Computed values

Task: estimate the r2SCAN ΔSCF on r2SCAN+rVV10 geometries result for an N atom (in C6H17HfN2O; bonded to 2 C and Hf; one of 2 alike) of the adsorbed product of the step O-Hf(NEtMe)3* + H2O → O-Hf(NEtMe)2(OH)* + HNEtMe (earlier: Hf(NEtMe)4 binds at O-H and loses NEtMe as HNEtMe) on hydroxyl-terminated α-Al2O3(0001) at a bridging OH coverage of 15.3 nm⁻² (coverage 0.73 per nm²) (remark: not checked against measurements; the product may have lower forms).
Answer: N 1s core-level shift relative to N bonded to 2 C and one Hf in gas-phase Hf(NEtMe)4 -1.35 eV, N 1s BE shift due to initial-state effects, relative to N coordinated by 2 C and Hf in gas-phase TEMAH -0.77 eV and relaxation contribution to the N 1s chemical shift, referenced to N bonded to 2 C and one Hf in the free Hf(NEtMe)4 molecule -0.58 eV

Q: What does PBEsol on HSE06 geometries give for interstitial H next to interstitial O in α-quartz SiO2 (P3221) (charge 0, spin 1/2, about C1 symmetry, nucleus: Si with 5 O at 1.63 to 1.95 Å, 1.95 Å from the atom with the most spin)?
A: The spin density integrated over the atom's Voronoi cell is -0.007 electrons.

Q: What does HSE06 ΔSCF on r2SCAN+rVV10 geometries give for a surface Zr atom (bonded to 6 O; 2.1 Å below the surface's top heavy atom; one of 3 alike) of hydroxyl-covered m-ZrO2(-111) with terminal OH at 2.3/nm², bridging OH at 2.3/nm² and H2O at 2.3/nm² (remark: its lab check passed, but had no case like this; less sure for a transition metal in a compound)?
A: The ΔBE(Zr 3d5/2) vs. the substrate peak is 0.25 eV.

Task: estimate the ωB97X-D3(BJ) result for the transition state of the gas-phase protolysis Ru(EtCp)(dmpd) + HCl → Ru(EtCp)Cl + Hdmpd (singlet path, step 2 of 2; Hdmpd: 2,4-dimethyl-1,3-pentadiene, dmpd: 2,4-dimethylpentadienyl).
Answer: H–C distance (bond formed in the reaction) 1.13 Å and bond order (Mayer) of the H–C bond formed on going from reactants to products 0.81

Task: estimate the transition-state theory on HSE06-D3(BJ)//r2SCAN+rVV10 (no better than guessing on published processes) result for the initial uptake of PCl3 with no inhibitor on Si0.5Ge0.5(100)-(2×1), with one H on each dimer atom versus amorphous SiO2 with 4.1 OH per nm² (precursor at 10 Pa) (remark: r2SCAN+rVV10 missed its lab check on sticking probabilities; first steps on ideal surfaces, not a film's selectivity; one patch of a glass that a learned potential made; the limits are for a further step that takes 1 s or no time; the slab has a lower form; this approach missed its lab check on selectivity; uptake on H-terminated SiGe may be too low).
Answer: lower limit of [log10 R_uptake(H-terminated SiGe) − log10 R_uptake(SiO2)] at 500 °C -0.6, lower limit of [log10 R_uptake(H-terminated SiGe) − log10 R_uptake(SiO2)] at 600 °C -1.7, upper limit of log10(uptake rate on H-terminated SiGe / uptake rate on SiO2) at 500 °C 0.4 and upper limit of log10(uptake rate on H-terminated SiGe / uptake rate on SiO2) at 600 °C 0.3

Task: estimate the rev-vdW-DF2 on r2SCAN+rVV10 geometries result for one Ti atom on free-standing pristine monolayer 1T-PtSe2 (remark: the same calculation in r2SCAN+rVV10 missed its lab check).
Answer: adsorption energy at the most stable site, relative to the isolated atom (positive = bound) 6.04 eV

Q: What does LDA give for HfO2 + 6.25 at.% Al + 6.25 at.% Ta (cation basis), orthorhombic Pbca, antipolar (stress-free, one quasi-random Hf28Al2Ta2O64 cell) (remark: not checked against measurements)?
A: The smallest pseudocubic lattice constant is 4.918 Å, the pseudocubic lattice parameter b_pc, with a_pc ≤ b_pc ≤ c_pc is 4.977 Å and the long-axis lattice parameter of the pseudocubic cell is 5.147 Å.

Task: estimate the DD-PBE0 on HSE06 geometries result for Ta_i in beta-silicon nitride (No. 176) (charge -2, spin 1/2, about C1 symmetry, nucleus: N with 3 Si at 1.70 to 1.82 Å, 3.25 Å from the atom with the most spin) (remark: a lower, rearranged state exists).
Answer: ¹⁴N isotropic hyperfine coupling constant 4.75 MHz, axial part b of the ¹⁴N hyperfine interaction (A∥ = a_iso + 2b) 0.83 MHz, ¹⁴N NQCC -2.08 MHz and spin density integrated over the atom's Voronoi cell 0.026 electrons

Q: What does r2SCAN+rVV10 with HSE06 band edges give for Cu_i in monoclinic arsenic triselenide (remark: a lower state may be missing; less sure for a partly filled d or f shell)?
A: The (−/+) transition level above the valence band is 1.61 eV and the (−/+) transition level below the conduction band is 0.39 eV.

Q: What does transition-state theory on RPBE//r2SCAN+rVV10 give for the reaction H2O(g) → OH* + H* (dissociative adsorption; OH goes to the In atom and H to the P atom) at two top atoms that surface each other across a trough (bare In and bare P) on clean InP(110) (1.47 nm² cell) (remark: r2SCAN+rVV10 missed its lab check on barriers)?
A: The common logarithm of the reaction rate in s⁻¹ per open site under 1 Torr of reactant gas at 400 °C is 0.3, the common logarithm of the reaction rate in s⁻¹ per open site under 1 Torr of reactant gas at 550 °C is 0.8, the common logarithm of the reaction rate in s⁻¹ per open site under 1 Torr of reactant gas at 700 °C is 1.1, the log10 of the first-order rate constant in s⁻¹ for barrier crossing from the adsorbed state at 400 °C is 7.6, the log10 of the first-order rate constant in s⁻¹ for barrier crossing from the adsorbed state at 550 °C is 8.6 and the log10 of the first-order rate constant in s⁻¹ for barrier crossing from the adsorbed state at 700 °C is 9.3.

Task: estimate the PBEsol + Landauer transport result for the interface between two L1_2-Al3Sc(111) slabs with 11.5 interfacial N atoms per nm² (listed from the bottom up, close-packed rows parallel, the two leads aligned) (remark: the same calculation in r2SCAN missed its lab check on sharp joins of pure metals; an idealized interface).
Answer: specific resistance 2.97 fΩ m², average reflection probability R 61.6 % and Landauer–Büttiker conductance per unit area 0.2078 ×10¹⁵ S/m²

Task: estimate the r2SCAN ΔSCF on r2SCAN+rVV10 geometries result for a surface Mo atom (bonded to 10 Mo, and to O and S of the adsorbate; 0.2 Å above the adsorbate-free surface's top heavy atom) beside reacted SOCl2 (split into S (on Mo), O (on Mo) and 2 × Cl (on Mo)) on pristine Mo(110) (coverage 0.89 per nm²) (remark: other products may be lower).
Answer: molybdenum 3d5/2 electron binding energy below the Fermi level after calibration against a single experimental peak 228.11 eV, ΔBE(Mo 3d5/2) vs. the substrate peak 0.21 eV, initial-state Mo 3d5/2 chemical shift referenced to the substrate signal 0.40 eV and relaxation contribution to the Mo 3d5/2 chemical shift with respect to the substrate peak -0.19 eV

Q: What does RPBE//rev-vdW-DF2 give for the reaction HCOOH* → CHOH* + O* on Ru(0001) precovered with 5.9 CO per nm² (1.02 nm² cell) (remark: the reactant is unbound in this method, so this means little)?
A: The activation energy from the adsorbed reactant is 0.88 eV.

Task: estimate the r2SCAN+rVV10 result for Zr(NMe2)4 adsorbed on bare monoclinic HfO2(-111) (coverage 0.76 per nm², intact).
Answer: surface deformation energy 1.36 eV, deformation energy of the adsorbate 2.35 eV, interaction energy of the strained adsorbate and surface in the distortion/interaction analysis -7.57 eV and nonlocal vdW term of the adsorption energy -1.16 eV

Task: estimate the r²SCAN result for an intact O2 molecule in the interstitial space of amorphous In–Ga–Zn oxide (In/Ga/Zn = 1/4/1) (at a site beside a void where it rests at charge 0 as a triplet O2 molecule, with O bonded to no metal, and O bonded to no metal) (remark: a learned potential made the glass; not checked against measurements, and a related check on crystals missed; one site in one model).
Answer: effective Hubbard correlation energy U of the defect 0.19 eV

Q: What does rev-vdW-DF2 give for the reaction SiCl2F* → SiCl2* + F* on Si-terminated TaSi2(10-12) (remark: not checked against measurements)?
A: The energy change of the surface reaction, each species adsorbed on its own is 0.26 eV.